DFT results

Ni7PdSi8 [P-1, triclinic], dilute Fe dopant by GGA-PBEsol → heat of solution of Fe on Pd's site -1.15 eV, heat of solution of Fe on Pd's site at saturation 0.15 eV, change of volume by one atom of Fe on Pd's site -6.5 Å³